Task: estimate the DFT-HSE06 result for orthorhombic TiSn3O8 (No. 71) (biaxially strained by -1% in the (001) plane).
Answer: distance from Ti to its farthest first-shell neighbor 1.972 angstrom and strain perpendicular to the (001) plane 0.397 %